DFT results

r²SCAN+rVV10 run on orthorhombic Bi1 Cl2 F1 (space group Immm, no. 71) finished: E_f = -1.64 eV/atom
r²SCAN+U run on Fe(SO4)2 (space group R3) finished: basal-plane hole effective mass = 15 m0, m*h,∥c = 31 m0